Relaxed structures from a DFT study of these cases:
- a 2-atom Ir cluster on bare monoclinic WO3(001)
- a single Ir adatom on bare monoclinic WO3(001)
- a 3-atom Ir cluster on bare monoclinic WO3(001)
- a 4-atom Ir cluster on bare monoclinic WO3(001)
- a 5-atom Ir cluster on bare monoclinic WO3(001)
- a 6-atom Ir cluster on bare monoclinic WO3(001)

They can include metastable forms and reference structures, such as a clean host or a free molecule. Learned potentials proposed many of the starting structures, and made any amorphous part.

A slab (Ir3O96W32, net moment 1 μB), relaxed in PBEsol with the first 64 atoms held:
131
Lattice="10.4162 0 0 -0.0416 10.4161 0 0 0 34.3" pbc="T T F"
O 4.424 1.112 2
O 9.318 1.441 2.007
O 9.612 6.32 2
O 4.089 6.649 2.007
W 4.149 1.048 3.661
W 9.276 1.123 3.662
O 8.126 4.812 3.746
O 2.88 4.854 3.699
W 4.048 6.331 3.662
W 9.336 6.256 3.661
O 2.897 10.02 3.746
O 8.067 10.062 3.699
O 2.665 2.281 3.782
O 5.56 5.126 3.781
O 7.852 7.489 3.782
O 0.332 10.335 3.781
O 7.857 2.3 4.171
O 0.109 2.528 4.24
O 5.28 2.56 4.194
O 0.368 5.108 4.168
O 2.628 7.508 4.171
O 5.297 7.736 4.24
O 0.051 7.768 4.194
O 5.555 10.316 4.168
W 1.564 3.659 4.407
W 6.673 3.763 4.408
W 6.751 8.867 4.407
W 1.444 8.971 4.408
O 9.296 0.739 5.964
O 3.805 1.02 5.976
O 4.067 5.947 5.964
O 8.992 6.228 5.976
O 1.916 3.687 6.095
O 6.723 4.072 6.104
O 7.103 8.895 6.095
O 1.494 9.28 6.104
W 4.214 0.994 7.665
W 9.344 1.102 7.664
O 0.459 2.131 7.727
O 5.624 2.179 7.666
O 8.207 2.538 7.728
O 0.05 4.708 7.725
W 9.402 6.202 7.665
W 4.115 6.31 7.664
O 5.646 7.339 7.727
O 0.395 7.387 7.666
O 2.978 7.746 7.728
O 5.237 9.916 7.725
O 3.039 2.491 8.233
O 5.211 4.751 8.222
O 2.626 5.152 8.223
O 8.226 7.699 8.233
O -0.018 9.959 8.222
O 7.813 10.36 8.223
W 1.601 3.622 8.293
W 6.707 3.694 8.293
O 7.883 5.107 8.284
W 6.788 8.83 8.293
W 1.478 8.902 8.293
O 2.654 10.315 8.284
O 4.554 1.029 9.857
O 9.432 1.367 9.868
O 9.741 6.237 9.857
O 4.203 6.575 9.868
O 6.729 3.274 9.997
O 1.242 3.585 10.033
O 1.514 8.492 10.017
O 6.4 8.817 10.007
O 7.915 7.381 11.544
W 4.236 1 11.565
W 9.428 0.998 11.565
O 8.277 4.693 11.6
O 3.024 4.75 11.582
W 4.23 6.205 11.566
W 9.356 6.212 11.561
O 3.07 9.917 11.646
O 8.229 9.961 11.618
O 2.758 2.139 11.685
O 5.69 5.06 11.664
O 0.457 10.273 11.665
O 7.978 2.121 12.101
O 5.327 2.465 12.127
W 1.596 3.622 12.104
O 0.437 5.069 12.144
O 2.74 7.33 12.116
O 0.096 7.672 12.131
W 1.59 8.788 12.088
O 5.649 10.291 12.13
O 0.174 2.422 12.183
W 6.823 3.586 12.184
O 5.335 7.627 12.176
W 6.789 8.812 12.168
O 8.741 6.184 13.634
O 4.187 5.678 13.718
O 9.395 0.607 13.766
O 3.925 0.923 13.83
O 2.039 3.596 13.904
O 6.886 3.864 13.922
O 7.144 8.741 13.892
O 1.675 9.199 13.869
O 0.442 7.366 15.032
O 0.128 4.612 15.113
W 9.568 6.133 15.189
W 4.22 6.089 15.393
O 3.163 7.637 15.366
W 9.389 0.832 15.469
W 4.255 0.914 15.518
O 0.469 2.027 15.724
O 5.672 7.218 15.655
O 5.383 9.896 15.749
O 5.653 2.097 15.783
O 8.293 2.319 15.786
W 1.608 3.445 15.827
W 1.673 8.786 15.806
O 0.166 9.913 16.042
O 3.089 2.377 16.117
O 5.312 4.706 16.067
O 7.999 10.15 16.093
W 6.862 3.554 16.223
O 8.096 5.042 16.233
O 2.661 5.263 16.222
O 8.371 7.463 16.177
W 6.802 8.665 16.179
O 2.849 10.182 16.242
O 1.485 7.816 17.323
O 1.093 3.975 17.493
Ir 1.159 5.923 17.661
Ir 9.037 6.201 17.712
O 6.844 3.357 17.909
O 6.567 8.595 17.862
Ir 10.272 6.167 19.636

A slab (Ir3O96W32, net moment 1 μB), relaxed in rev-vdW-DF2 with the first 64 atoms held:
131
Lattice="10.4162 0 0 -0.0416 10.4161 0 0 0 34.3" pbc="T T F"
O 4.424 1.112 2
O 9.318 1.441 2.007
O 9.612 6.32 2
O 4.089 6.649 2.007
W 4.149 1.048 3.661
W 9.276 1.123 3.662
O 8.126 4.812 3.746
O 2.88 4.854 3.699
W 4.048 6.331 3.662
W 9.336 6.256 3.661
O 2.897 10.02 3.746
O 8.067 10.062 3.699
O 2.665 2.281 3.782
O 5.56 5.126 3.781
O 7.852 7.489 3.782
O 0.332 10.335 3.781
O 7.857 2.3 4.171
O 0.109 2.528 4.24
O 5.28 2.56 4.194
O 0.368 5.108 4.168
O 2.628 7.508 4.171
O 5.297 7.736 4.24
O 0.051 7.768 4.194
O 5.555 10.316 4.168
W 1.564 3.659 4.407
W 6.673 3.763 4.408
W 6.751 8.867 4.407
W 1.444 8.971 4.408
O 9.296 0.739 5.964
O 3.805 1.02 5.976
O 4.067 5.947 5.964
O 8.992 6.228 5.976
O 1.916 3.687 6.095
O 6.723 4.072 6.104
O 7.103 8.895 6.095
O 1.494 9.28 6.104
W 4.214 0.994 7.665
W 9.344 1.102 7.664
O 0.459 2.131 7.727
O 5.624 2.179 7.666
O 8.207 2.538 7.728
O 0.05 4.708 7.725
W 9.402 6.202 7.665
W 4.115 6.31 7.664
O 5.646 7.339 7.727
O 0.395 7.387 7.666
O 2.978 7.746 7.728
O 5.237 9.916 7.725
O 3.039 2.491 8.233
O 5.211 4.751 8.222
O 2.626 5.152 8.223
O 8.226 7.699 8.233
O -0.018 9.959 8.222
O 7.813 10.36 8.223
W 1.601 3.622 8.293
W 6.707 3.694 8.293
O 7.883 5.107 8.284
W 6.788 8.83 8.293
W 1.478 8.902 8.293
O 2.654 10.315 8.284
O 4.554 1.029 9.857
O 9.432 1.367 9.868
O 9.741 6.237 9.857
O 4.203 6.575 9.868
O 6.732 3.249 9.999
O 1.214 3.583 10.035
O 1.514 8.465 10.018
O 6.372 8.814 10.009
O 7.864 7.32 11.534
W 4.227 0.996 11.57
W 9.435 0.967 11.564
O 8.328 4.636 11.612
O 3.06 4.694 11.56
O 5.737 5.08 11.648
W 4.238 6.174 11.566
W 9.348 6.209 11.565
O 3.114 9.856 11.647
O 8.262 9.903 11.585
O 2.709 2.082 11.671
O 0.502 10.293 11.655
O 7.941 2.054 12.134
O 5.285 2.494 12.142
W 1.584 3.612 12.121
O 2.703 7.265 12.146
O 0.053 7.701 12.145
W 1.603 8.764 12.107
O 0.132 2.439 12.219
W 6.838 3.562 12.198
O 0.474 5.097 12.172
O 5.295 7.64 12.219
W 6.777 8.801 12.179
O 5.683 10.317 12.159
O 4.205 5.598 13.728
O 8.73 6.167 13.662
O 9.402 0.52 13.777
O 3.884 0.903 13.835
O 2.064 3.567 13.915
O 6.891 3.868 13.936
O 7.187 8.729 13.896
O 1.681 9.195 13.889
O 0.484 7.302 15.049
O 0.11 4.553 15.143
W 9.569 6.099 15.214
W 4.241 6.046 15.4
O 3.204 7.613 15.373
W 9.397 0.787 15.482
W 4.264 0.882 15.521
O 5.73 7.152 15.62
O 0.511 1.957 15.722
O 5.369 9.832 15.716
O 5.691 2.042 15.756
O 8.335 2.314 15.764
W 1.687 8.748 15.842
W 1.622 3.407 15.855
O 5.308 4.653 16.128
O 0.151 9.842 16.082
O 7.977 10.152 16.146
O 3.128 2.361 16.155
O 2.663 5.229 16.223
O 8.414 7.469 16.205
W 6.809 8.628 16.196
W 6.88 3.518 16.252
O 8.086 5.031 16.273
O 2.848 10.164 16.279
O 1.526 7.787 17.372
O 1.107 3.914 17.535
Ir 1.193 5.88 17.726
Ir 9.055 6.188 17.773
O 6.874 3.263 17.936
O 6.523 8.545 17.879
Ir 10.291 6.136 19.715

A slab (Ir4O96W32, net moment 4.1 μB), relaxed in r2SCAN+rVV10 with the first 64 atoms held:
132
Lattice="10.4162 0 0 -0.0416 10.4161 0 0 0 34.3" pbc="T T F"
O 4.424 1.112 2
O 9.318 1.441 2.007
O 9.612 6.32 2
O 4.089 6.649 2.007
W 4.149 1.048 3.661
W 9.276 1.123 3.662
O 8.126 4.812 3.746
O 2.88 4.854 3.699
W 4.048 6.331 3.662
W 9.336 6.256 3.661
O 2.897 10.02 3.746
O 8.067 10.062 3.699
O 2.665 2.281 3.782
O 5.56 5.126 3.781
O 7.852 7.489 3.782
O 0.332 10.335 3.781
O 7.857 2.3 4.171
O 0.109 2.528 4.24
O 5.28 2.56 4.194
O 0.368 5.108 4.168
O 2.628 7.508 4.171
O 5.297 7.736 4.24
O 0.051 7.768 4.194
O 5.555 10.316 4.168
W 1.564 3.659 4.407
W 6.673 3.763 4.408
W 6.751 8.867 4.407
W 1.444 8.971 4.408
O 9.296 0.739 5.964
O 3.805 1.02 5.976
O 4.067 5.947 5.964
O 8.992 6.228 5.976
O 1.916 3.687 6.095
O 6.723 4.072 6.104
O 7.103 8.895 6.095
O 1.494 9.28 6.104
W 4.214 0.994 7.665
W 9.344 1.102 7.664
O 0.459 2.131 7.727
O 5.624 2.179 7.666
O 8.207 2.538 7.728
O 0.05 4.708 7.725
W 9.402 6.202 7.665
W 4.115 6.31 7.664
O 5.646 7.339 7.727
O 0.395 7.387 7.666
O 2.978 7.746 7.728
O 5.237 9.916 7.725
O 3.039 2.491 8.233
O 5.211 4.751 8.222
O 2.626 5.152 8.223
O 8.226 7.699 8.233
O -0.018 9.959 8.222
O 7.813 10.36 8.223
W 1.601 3.622 8.293
W 6.707 3.694 8.293
O 7.883 5.107 8.284
W 6.788 8.83 8.293
W 1.478 8.902 8.293
O 2.654 10.315 8.284
O 4.554 1.029 9.857
O 9.432 1.367 9.868
O 9.741 6.237 9.857
O 4.203 6.575 9.868
O 6.729 3.273 9.985
O 1.21 3.584 9.992
O 1.498 8.489 9.988
O 6.409 8.796 9.998
W 4.181 1.01 11.554
W 9.445 0.963 11.556
O 2.715 2.129 11.635
O 3.05 4.714 11.558
O 8.313 4.669 11.626
W 4.216 6.155 11.559
W 9.371 6.208 11.555
O 7.907 7.327 11.642
O 3.079 9.893 11.638
O 8.262 9.918 11.583
O 5.724 5.082 11.683
O 0.489 10.302 11.682
O 7.934 2.071 12.06
O 5.294 2.496 12.117
O 0.488 5.115 12.104
O 2.72 7.318 12.082
O 0.069 7.699 12.114
O 5.673 10.319 12.097
O 0.113 2.458 12.159
W 6.835 3.546 12.175
W 1.558 3.615 12.176
O 5.328 7.657 12.178
W 1.592 8.767 12.171
W 6.752 8.83 12.161
O 3.86 0.913 13.725
O 4.111 5.799 13.665
O 9.051 6.081 13.726
O 9.388 0.671 13.809
O 1.89 3.571 13.904
O 6.951 3.79 13.915
O 7.155 8.856 13.887
O 1.624 9.089 13.911
O 5.719 7.298 15.313
W 4.195 0.942 15.411
W 4.242 6.131 15.355
W 9.387 6.137 15.411
W 9.452 0.882 15.516
O 0.425 7.32 15.531
O 5.674 2.086 15.589
O 3.096 7.606 15.577
O 5.354 9.929 15.709
O 0.467 2.083 15.772
O 0.169 4.733 15.786
O 5.395 4.726 15.817
O 2.806 5.027 15.937
O 8.295 2.307 15.972
O 3.121 2.351 16.043
O 8.303 7.536 16.041
W 1.622 8.735 16.029
W 6.801 8.714 15.985
W 6.833 3.529 16.093
W 1.644 3.557 16.103
O 8.041 4.975 16.102
O 0.143 9.93 16.126
O 2.81 10.203 16.102
O 7.982 10.173 16.129
O 6.34 8.363 17.694
O 1.697 8.273 17.765
O 6.486 3.492 17.851
O 1.599 3.625 17.89
Ir 5.146 6.992 18.482
Ir 2.863 7.011 18.741
Ir 5.189 4.703 18.817
Ir 2.874 4.712 19.006

A slab (Ir4O96W32), relaxed in r2SCAN+rVV10 with the first 64 atoms held:
132
Lattice="10.4162 0 0 -0.0416 10.4161 0 0 0 34.3" pbc="T T F"
O 4.424 1.112 2
O 9.318 1.441 2.007
O 9.612 6.32 2
O 4.089 6.649 2.007
W 4.149 1.048 3.661
W 9.276 1.123 3.662
O 8.126 4.812 3.746
O 2.88 4.854 3.699
W 4.048 6.331 3.662
W 9.336 6.256 3.661
O 2.897 10.02 3.746
O 8.067 10.062 3.699
O 2.665 2.281 3.782
O 5.56 5.126 3.781
O 7.852 7.489 3.782
O 0.332 10.335 3.781
O 7.857 2.3 4.171
O 0.109 2.528 4.24
O 5.28 2.56 4.194
O 0.368 5.108 4.168
O 2.628 7.508 4.171
O 5.297 7.736 4.24
O 0.051 7.768 4.194
O 5.555 10.316 4.168
W 1.564 3.659 4.407
W 6.673 3.763 4.408
W 6.751 8.867 4.407
W 1.444 8.971 4.408
O 9.296 0.739 5.964
O 3.805 1.02 5.976
O 4.067 5.947 5.964
O 8.992 6.228 5.976
O 1.916 3.687 6.095
O 6.723 4.072 6.104
O 7.103 8.895 6.095
O 1.494 9.28 6.104
W 4.214 0.994 7.665
W 9.344 1.102 7.664
O 0.459 2.131 7.727
O 5.624 2.179 7.666
O 8.207 2.538 7.728
O 0.05 4.708 7.725
W 9.402 6.202 7.665
W 4.115 6.31 7.664
O 5.646 7.339 7.727
O 0.395 7.387 7.666
O 2.978 7.746 7.728
O 5.237 9.916 7.725
O 3.039 2.491 8.233
O 5.211 4.751 8.222
O 2.626 5.152 8.223
O 8.226 7.699 8.233
O -0.018 9.959 8.222
O 7.813 10.36 8.223
W 1.601 3.622 8.293
W 6.707 3.694 8.293
O 7.883 5.107 8.284
W 6.788 8.83 8.293
W 1.478 8.902 8.293
O 2.654 10.315 8.284
O 4.554 1.029 9.857
O 9.432 1.367 9.868
O 9.741 6.237 9.857
O 4.203 6.575 9.868
O 6.74 3.27 9.985
O 1.232 3.596 9.995
O 1.514 8.448 9.972
O 6.402 8.809 9.993
W 4.24 6.12 11.544
W 9.339 6.204 11.55
W 9.494 0.898 11.564
W 4.156 0.984 11.551
O 3.094 4.694 11.57
O 8.334 4.677 11.626
O 5.766 5.115 11.636
O 7.908 7.342 11.617
O 3.129 9.868 11.602
O 8.269 9.916 11.599
O 0.56 10.306 11.554
O 2.737 2.125 11.667
O 7.974 2.107 12.111
O 0.148 2.481 12.142
O 5.301 2.507 12.103
O 0.523 5.159 12.095
O 2.72 7.278 12.074
O 0.055 7.724 12.126
O 5.288 7.686 12.117
O 5.711 10.359 12.118
W 6.826 3.505 12.175
W 1.54 3.643 12.195
W 1.599 8.714 12.152
W 6.71 8.826 12.174
O 9.584 0.63 13.642
O 4.209 5.862 13.713
O 9.069 6.115 13.72
O 3.927 0.917 13.772
O 1.713 9.108 13.84
O 1.921 3.666 13.911
O 6.834 3.867 13.899
O 7.022 8.693 13.892
O 8.328 2.387 15.331
W 9.477 0.912 15.401
W 4.245 6.079 15.424
W 9.418 6.191 15.407
W 4.194 0.952 15.472
O 0.481 7.294 15.504
O 5.727 2.037 15.728
O 0.575 2.121 15.684
O 3.147 7.608 15.663
O 7.904 10.196 15.737
O 0.19 4.76 15.811
O 5.3 9.878 15.803
O 5.355 4.682 15.885
O 5.682 7.22 15.889
O 0.166 9.875 15.872
O 3.176 2.435 16.037
W 6.913 3.509 16.046
O 8.054 4.984 16.037
O 8.335 7.561 16.056
W 1.655 8.728 16.122
W 6.758 8.712 16.148
W 1.671 3.625 16.183
O 2.814 5.104 16.158
O 2.79 10.274 16.158
Ir 8.457 0.256 17.73
Ir 10.259 1.955 17.712
O 1.544 8.425 17.786
O 1.428 3.451 17.922
O 6.519 3.672 17.878
O 6.863 8.924 17.877
Ir 7.915 2.557 18.431
Ir 9.281 1.252 19.867

A slab (Ir4O96W32, net moment 2.1 μB), relaxed in r2SCAN+rVV10 with the first 64 atoms held:
132
Lattice="10.4162 0 0 -0.0416 10.4161 0 0 0 34.3" pbc="T T F"
O 4.424 1.112 2
O 9.318 1.441 2.007
O 9.612 6.32 2
O 4.089 6.649 2.007
W 4.149 1.048 3.661
W 9.276 1.123 3.662
O 8.126 4.812 3.746
O 2.88 4.854 3.699
W 4.048 6.331 3.662
W 9.336 6.256 3.661
O 2.897 10.02 3.746
O 8.067 10.062 3.699
O 2.665 2.281 3.782
O 5.56 5.126 3.781
O 7.852 7.489 3.782
O 0.332 10.335 3.781
O 7.857 2.3 4.171
O 0.109 2.528 4.24
O 5.28 2.56 4.194
O 0.368 5.108 4.168
O 2.628 7.508 4.171
O 5.297 7.736 4.24
O 0.051 7.768 4.194
O 5.555 10.316 4.168
W 1.564 3.659 4.407
W 6.673 3.763 4.408
W 6.751 8.867 4.407
W 1.444 8.971 4.408
O 9.296 0.739 5.964
O 3.805 1.02 5.976
O 4.067 5.947 5.964
O 8.992 6.228 5.976
O 1.916 3.687 6.095
O 6.723 4.072 6.104
O 7.103 8.895 6.095
O 1.494 9.28 6.104
W 4.214 0.994 7.665
W 9.344 1.102 7.664
O 0.459 2.131 7.727
O 5.624 2.179 7.666
O 8.207 2.538 7.728
O 0.05 4.708 7.725
W 9.402 6.202 7.665
W 4.115 6.31 7.664
O 5.646 7.339 7.727
O 0.395 7.387 7.666
O 2.978 7.746 7.728
O 5.237 9.916 7.725
O 3.039 2.491 8.233
O 5.211 4.751 8.222
O 2.626 5.152 8.223
O 8.226 7.699 8.233
O -0.018 9.959 8.222
O 7.813 10.36 8.223
W 1.601 3.622 8.293
W 6.707 3.694 8.293
O 7.883 5.107 8.284
W 6.788 8.83 8.293
W 1.478 8.902 8.293
O 2.654 10.315 8.284
O 4.554 1.029 9.857
O 9.432 1.367 9.868
O 9.741 6.237 9.857
O 4.203 6.575 9.868
O 6.736 3.266 9.978
O 1.198 3.585 9.991
O 1.51 8.49 9.989
O 6.388 8.787 9.996
O 3.038 4.719 11.54
O 8.232 9.921 11.517
W 9.419 0.942 11.553
W 4.18 1.033 11.554
O 2.709 2.137 11.6
O 8.309 4.682 11.623
W 4.199 6.139 11.557
W 9.367 6.221 11.554
O 7.909 7.343 11.616
O 5.712 5.083 11.662
O 3.071 9.908 11.661
O 0.477 10.29 11.686
O 7.949 2.085 12.087
O 5.298 2.495 12.094
O 0.479 5.106 12.111
O 2.735 7.318 12.096
O 0.08 7.695 12.099
W 6.73 8.825 12.144
O 5.663 10.313 12.094
O 0.119 2.44 12.179
W 1.535 3.604 12.162
W 6.837 3.565 12.183
O 5.33 7.645 12.206
W 1.602 8.773 12.178
O 9.335 0.566 13.749
O 3.874 0.979 13.723
O 4.116 5.727 13.72
O 9.033 6.125 13.709
O 1.938 3.562 13.88
O 6.888 3.858 13.895
O 7.193 8.892 13.862
O 1.63 9.062 13.92
O 5.747 7.32 15.22
W 9.437 0.885 15.441
W 4.207 0.955 15.412
W 9.385 6.123 15.395
W 4.332 6.177 15.381
O 0.455 2.052 15.573
O 0.198 4.719 15.611
O 0.425 7.306 15.617
O 3.106 7.574 15.647
O 5.391 9.948 15.624
O 5.633 2.139 15.689
O 8.297 2.32 15.817
W 6.848 8.762 15.933
W 1.604 3.501 16.017
O 8.298 7.561 15.986
O 3.08 2.324 16.061
O 5.431 4.817 16.053
O 2.841 5.014 16.065
O 8.099 4.987 16.146
W 1.612 8.743 16.057
O 0.152 9.945 16.089
O 2.85 10.188 16.084
W 6.848 3.53 16.241
O 7.997 10.202 16.166
O 6.344 8.397 17.638
O 1.222 3.407 17.817
O 1.682 8.38 17.802
O 6.774 3.329 17.922
Ir 2.56 4.871 18.065
Ir 5.03 7.205 18.42
Ir 2.735 7.097 18.886
Ir 4.356 5.26 19.55

A slab (Ir4O96W32, net moment 4.5 μB), relaxed in r2SCAN+rVV10 with the first 64 atoms held:
132
Lattice="10.4162 0 0 -0.0416 10.4161 0 0 0 34.3" pbc="T T F"
O 4.424 1.112 2
O 9.318 1.441 2.007
O 9.612 6.32 2
O 4.089 6.649 2.007
W 4.149 1.048 3.661
W 9.276 1.123 3.662
O 8.126 4.812 3.746
O 2.88 4.854 3.699
W 4.048 6.331 3.662
W 9.336 6.256 3.661
O 2.897 10.02 3.746
O 8.067 10.062 3.699
O 2.665 2.281 3.782
O 5.56 5.126 3.781
O 7.852 7.489 3.782
O 0.332 10.335 3.781
O 7.857 2.3 4.171
O 0.109 2.528 4.24
O 5.28 2.56 4.194
O 0.368 5.108 4.168
O 2.628 7.508 4.171
O 5.297 7.736 4.24
O 0.051 7.768 4.194
O 5.555 10.316 4.168
W 1.564 3.659 4.407
W 6.673 3.763 4.408
W 6.751 8.867 4.407
W 1.444 8.971 4.408
O 9.296 0.739 5.964
O 3.805 1.02 5.976
O 4.067 5.947 5.964
O 8.992 6.228 5.976
O 1.916 3.687 6.095
O 6.723 4.072 6.104
O 7.103 8.895 6.095
O 1.494 9.28 6.104
W 4.214 0.994 7.665
W 9.344 1.102 7.664
O 0.459 2.131 7.727
O 5.624 2.179 7.666
O 8.207 2.538 7.728
O 0.05 4.708 7.725
W 9.402 6.202 7.665
W 4.115 6.31 7.664
O 5.646 7.339 7.727
O 0.395 7.387 7.666
O 2.978 7.746 7.728
O 5.237 9.916 7.725
O 3.039 2.491 8.233
O 5.211 4.751 8.222
O 2.626 5.152 8.223
O 8.226 7.699 8.233
O -0.018 9.959 8.222
O 7.813 10.36 8.223
W 1.601 3.622 8.293
W 6.707 3.694 8.293
O 7.883 5.107 8.284
W 6.788 8.83 8.293
W 1.478 8.902 8.293
O 2.654 10.315 8.284
O 4.554 1.029 9.857
O 9.432 1.367 9.868
O 9.741 6.237 9.857
O 4.203 6.575 9.868
O 6.732 3.281 10
O 1.215 3.589 10.007
O 1.499 8.498 10.004
O 6.414 8.802 10.014
W 4.189 1.014 11.548
W 9.379 6.212 11.549
W 9.444 0.985 11.553
O 2.711 2.127 11.639
O 3.043 4.721 11.571
O 8.307 4.676 11.645
W 4.216 6.176 11.556
O 7.903 7.327 11.641
O 8.254 9.927 11.6
O 5.709 5.074 11.694
O 3.07 9.901 11.653
O 0.474 10.295 11.693
O 7.932 2.072 12.066
O 5.296 2.488 12.116
O 0.471 5.107 12.11
O 2.714 7.317 12.077
O 0.068 7.694 12.115
W 1.59 8.775 12.144
W 6.761 8.832 12.129
O 5.656 10.31 12.106
O 0.113 2.455 12.156
W 1.568 3.621 12.151
W 6.831 3.556 12.156
O 5.326 7.653 12.174
O 3.845 0.93 13.731
O 4.096 5.801 13.669
O 9.032 6.102 13.731
O 9.39 0.675 13.822
O 1.879 3.565 13.901
O 6.938 3.78 13.918
O 7.156 8.847 13.881
O 1.617 9.085 13.911
O 5.749 7.25 15.31
W 4.19 0.945 15.409
W 4.239 6.137 15.351
W 9.386 6.144 15.408
W 9.45 0.884 15.522
O 0.448 7.289 15.537
O 3.138 7.647 15.541
O 5.688 2.046 15.632
O 5.341 9.896 15.634
O 0.138 4.708 15.737
O 0.47 2.068 15.805
O 5.357 4.69 15.791
O 8.305 2.342 15.939
O 2.774 5.072 15.923
W 6.807 8.729 15.925
O 3.138 2.385 16.002
W 1.641 3.563 16.049
O 8.336 7.576 16.02
W 1.626 8.745 15.977
W 6.836 3.537 16.053
O 8.015 5.009 16.104
O 0.134 9.908 16.103
O 2.807 10.23 16.118
O 7.964 10.2 16.144
O 6.319 8.347 17.626
O 1.718 8.265 17.714
O 6.486 3.51 17.816
O 1.613 3.649 17.842
Ir 5.154 6.988 18.454
Ir 2.87 7.023 18.71
Ir 5.183 4.698 18.789
Ir 2.867 4.723 18.978

A slab (Ir4O96W32, net moment 1.4 μB), relaxed in r2SCAN+rVV10 with the first 64 atoms held:
132
Lattice="10.4162 0 0 -0.0416 10.4161 0 0 0 34.3" pbc="T T F"
O 4.424 1.112 2
O 9.318 1.441 2.007
O 9.612 6.32 2
O 4.089 6.649 2.007
W 4.149 1.048 3.661
W 9.276 1.123 3.662
O 8.126 4.812 3.746
O 2.88 4.854 3.699
W 4.048 6.331 3.662
W 9.336 6.256 3.661
O 2.897 10.02 3.746
O 8.067 10.062 3.699
O 2.665 2.281 3.782
O 5.56 5.126 3.781
O 7.852 7.489 3.782
O 0.332 10.335 3.781
O 7.857 2.3 4.171
O 0.109 2.528 4.24
O 5.28 2.56 4.194
O 0.368 5.108 4.168
O 2.628 7.508 4.171
O 5.297 7.736 4.24
O 0.051 7.768 4.194
O 5.555 10.316 4.168
W 1.564 3.659 4.407
W 6.673 3.763 4.408
W 6.751 8.867 4.407
W 1.444 8.971 4.408
O 9.296 0.739 5.964
O 3.805 1.02 5.976
O 4.067 5.947 5.964
O 8.992 6.228 5.976
O 1.916 3.687 6.095
O 6.723 4.072 6.104
O 7.103 8.895 6.095
O 1.494 9.28 6.104
W 4.214 0.994 7.665
W 9.344 1.102 7.664
O 0.459 2.131 7.727
O 5.624 2.179 7.666
O 8.207 2.538 7.728
O 0.05 4.708 7.725
W 9.402 6.202 7.665
W 4.115 6.31 7.664
O 5.646 7.339 7.727
O 0.395 7.387 7.666
O 2.978 7.746 7.728
O 5.237 9.916 7.725
O 3.039 2.491 8.233
O 5.211 4.751 8.222
O 2.626 5.152 8.223
O 8.226 7.699 8.233
O -0.018 9.959 8.222
O 7.813 10.36 8.223
W 1.601 3.622 8.293
W 6.707 3.694 8.293
O 7.883 5.107 8.284
W 6.788 8.83 8.293
W 1.478 8.902 8.293
O 2.654 10.315 8.284
O 4.554 1.029 9.857
O 9.432 1.367 9.868
O 9.741 6.237 9.857
O 4.203 6.575 9.868
O 6.749 3.262 9.988
O 1.2 3.59 9.991
O 1.521 8.483 9.997
O 6.417 8.808 10.003
O 3.033 4.74 11.545
W 4.199 1.025 11.553
W 9.465 0.983 11.555
O 2.724 2.134 11.626
O 5.728 5.064 11.627
W 4.239 6.166 11.563
W 9.383 6.222 11.552
O 7.912 7.347 11.639
O 8.254 9.94 11.637
O 0.488 10.291 11.628
O 8.309 4.686 11.651
O 3.08 9.908 11.668
O 7.949 2.085 12.089
O 0.124 2.453 12.143
O 5.307 2.496 12.102
O 0.46 5.115 12.123
O 2.729 7.329 12.129
O 0.08 7.704 12.099
W 1.604 8.779 12.135
O 5.656 10.312 12.117
W 1.578 3.632 12.157
W 6.844 3.558 12.158
O 5.334 7.644 12.173
W 6.768 8.836 12.183
O 4.203 5.688 13.652
O 9.008 6.173 13.724
O 9.498 0.663 13.8
O 3.881 0.978 13.762
O 1.921 3.568 13.868
O 6.912 3.805 13.915
O 7.116 8.825 13.918
O 1.555 9.17 13.893
O 3.09 7.689 15.225
W 4.173 6.198 15.323
W 4.199 0.995 15.446
W 9.377 6.178 15.398
O 5.693 7.271 15.37
W 9.488 0.866 15.506
O 0.408 7.346 15.525
O 5.737 2.032 15.656
O 0.116 4.743 15.68
O 5.319 9.897 15.719
O 0.502 2.078 15.778
O 5.311 4.647 15.826
O 8.359 2.365 15.933
O 2.713 5.132 15.915
W 1.65 8.769 15.906
O 8.012 5.027 16.046
O 8.008 10.229 15.973
O 3.171 2.432 16.066
W 6.897 3.525 16.052
W 1.618 3.6 16.145
O 8.28 7.573 16.088
W 6.759 8.72 16.064
O 2.804 10.258 16.093
O 0.171 9.924 16.185
O 2.059 8.101 17.527
O 6.524 3.632 17.789
O 1.454 3.666 17.832
Ir 5.18 5.306 17.763
O 6.761 9.116 17.889
Ir 3.37 6.95 18.464
Ir 5.758 7.646 18.456
Ir 4.85 6.077 20.083
